DFT results

| Formula | Symmetry | Method | Remark | E_mix (ref. Rb3ClBr2 and Rb3ClI2, both Immm) [meV per atom] |
|---|---|---|---|---|
| Rb6Cl2IBr3 | C2 | rev-vdW-DF2 | doubtful: it includes the strain energy of another functional's geometry | 3.399 |